Within EAM (force field), B2 PtAl [Pm-3m, #221] is found to have a cell volume per atom of 15.4 Å3/atom.
Within DFT (PBEsol), AgCu5Sn2 [Pmm2] (-1.6% biaxial strain in the (001) plane) is found to have a calculated VBM–CBM gap of 0.00 eV.
Within DFT (PBE), NbTi3Si8 [Pmm2] (+2% uniaxial strain along [100]) (remark: doubtful: the average over energy may be far from the value at the Fermi level itself, and can even change the other way) is found to have a N(E) within ~0.4 eV of EF of 0.343 states/eV per atom.
monoclinic SbB3O6 [C2, #5] was studied in DFT (PBEsol) (remark: doubtful), where its unit-cell parameter a equals 7.089 angstrom and its b equals 5.067 angstrom.
orthorhombic ZnPbZr2S6 [Pmm2, #25] was studied in DFT (r2SCAN), where its formation energy from the elements equals -1.23 eV atom⁻¹.
Within DFT (PBE), monoclinic In6P4AsSb [Cm, #8] is found to have a formation energy from the elements of -0.19 eV atom⁻¹.
orthorhombic PrMnCo [Ima2, #46] ((001)-plane biaxial strain: +2.4%, cell clamped out of plane) was studied in DFT (PBE), where its calculated VBM–CBM gap equals 0.00 eV.
rhombohedral Cd2GeSiO6 [R3, #146] was studied in SevenNet-0 (machine-learned potential), where its lowest ω_opt(Γ) (< 0 if imaginary) equals 102.5 1/cm.
orthorhombic ordered Hf0.25Ti0.75O2 [Cmmm, #65] (+3% biaxial strain parallel to (100)) was studied in GLLB-SC (remark: doubtful), where its electron effective mass m* equals 1.47 mₑ.
Within rev-vdW-DF2, ScGe2SbS5 [P3m1] is found to have a hole eff. mass (directional harmonic avg.) of 1.353 mₑ.
rhombohedral ZrHf2N4 [R3m, #160] was studied in DFT (PBEsol) (remark: without LO-TO splitting), where its highest optical phonon frequency at Γ equals 795 1/cm.
Within r2SCAN+rVV10, monoclinic AlB2N3 [C2/m, #12] is found to have a shortest B–neighbor distance in the first coordination shell of 1.410 angstrom and a longest B–neighbour distance in the first coordination sphere of 1.515 angstrom.